Calculated properties

| Crystal | Symmetry | Theory | Result |
|---|---|---|---|
| Ti4SnGeN2 | P-6m2 | DFT-r2SCAN | nearest neighbours (Ti–N) 2.10 Å; nearest neighbours (Ti–Ge) 2.71 Å; nearest neighbours (Ti–Sn) 2.92 Å |
| Na2Cu2F5 | C2/m | DFT-r2SCAN | nearest neighbours (Cu–F) 1.90 Å; nearest neighbours (Na–F) 2.22 Å |